At the r2SCAN with the gap of G0W0 from r2SCAN, with independent particles level, rhombohedral MoS2 (gap: G0W0, wavelength: 365, period: 100, width: 30, height: 150) shows a film's refractive index n at 365 nm of 3.84 and a film's extinction coefficient k at 365 nm of 2.31. At the r2SCAN+U, with independent particles level, PdRh3Mo2O12 in Cmm2 (gap: HSE06, wavelength: 365, period: 100, width: 30, height: 255) shows a film's refractive index n at 365 nm of 2.62 and a film's extinction coefficient k at 365 nm of 1.39.